We ran B3LYP-D4/C-PCM on Si-Ge bond breaking by F⁻(aq) in SiGe modeled as a Si(GeH3)(OH)2-GeH3 cluster (1 further explicit water, etchant at 1 mol/L, associative path) (remark: this method missed its lab check; with so few waters the barrier may be far off; ωB97M-V's barriers for Ge and SiGe are far above those from measured etch rates) and found that its free energy rise between the two structures that determine the ωB97M-V barrier (25 °C) is 34.3 kJ/mol.
When silicon–chlorine bond cleavage in SiH3-Cl by HF under aqueous conditions (3 further explicit waters, etchant at 1 mol/L, associative path) is calculated with B3LYP-D4/C-PCM (remark: this method missed its lab check), the free energy rise between the two structures that determine the ωB97M-V barrier (25 °C) is 30.3 kJ/mol.